Computed values

* InGaZnO4 [P2/m], Ga on Zn's site next to a vacancy of In, Ga and Zn ordered in rows, charge -1, spin 1/2, on the In site with 6 O at a mean 2.19 Å, about Cs symmetry, nucleus: In with 6 O at 2.10 to 2.27 Å, 2.22 Å from the atom with the most spin, mean of 2 alike: DD-PBE0 on HSE06 geometries ¹¹⁵In nuclear quadrupole coupling constant 154 MHz, spin density integrated over the atom's Voronoi cell -0.005 electrons
* bixbyite In2O3 [Ia-3, No. 206], V_In, charge 0, spin 1/2, on the In site with 6 O at a mean 2.19 Å, about C2 symmetry, nucleus: In with 5 O at 2.09 to 2.19 Å, 2.51 Å from the atom with the most spin, mean of 2 alike: PBEsol on HSE06 geometries ¹¹⁵In nuclear quadrupole coupling constant 276 MHz, spin density integrated over the atom's Voronoi cell -0.001 electrons